DFT results

YSc4InN6 [P3m1], neutral point defect V_Sc (site 1 of 4), 36-atom supercell, referenced to the pure elements; PET-OMat-S (machine-learned potential); defect formation enthalpy ΔHf: 8.8 eV
MgNi2AuN [P4/mmm]; DFT-PBEsol; formation enthalpy: -0.3 eV/atom
(1 1 1) Rb2ReI6 surface [Fm-3m], slab thickness = 19.4 Å; DFT-PBEsol (remark: not the ground state); E_vac − E_VBM: 5.2 eV
TiMo2Si2C5 [R3m], neutral point defect V_Si (site 1 of 2), 40-atom supercell, referenced to the pure elements; DFT-r2SCAN; defect formation enthalpy ΔHf: 5.9 eV
HfGeSi2O8 [Immm], neutral point defect V_Si, 48-site supercell; AM05 (remark: doubtful: the moment doesn't fit the electron count, so bands are partly filled on this k-mesh); net μ_spin per cell: 2.889 Bohr magnetons; largest local magnetic moment (spin contribution): 0.542 Bohr magnetons
CaPdAuAg [I-4m2], (100) surface, 6.3 Å film; DFT-r2SCAN; surface energy per unit area: 0.9 J m⁻²
In5P2As3 [I-4m2], (100) surface, 6.4 Å film; HISS; E_vac − E_VBM: 5.6 eV
MnSn2O2Cl2, point defect Te_Cl in a sheet, 1 in every 10 substituted; r2SCAN+rVV10 (remark: not the ground state); net μ_spin per cell: 24 Bohr magnetons; largest local magnetic moment (spin contribution): 4.310 Bohr magnetons